Simulation summary

compound  space group  system  functional  d_NN(F–Cd) at q = +1 [angstrom]  distance of the F atom from the lattice site, charge +1 [angstrom]  d_NN(F–Cd) at q = -1 [angstrom]  distance of the F atom from the lattice site, charge -1 [angstrom]
zinc blende cadmium(II) telluride  No. 216  point defect F_Te  DD-RSH-CAM  2.20  0.87  2.18  1.24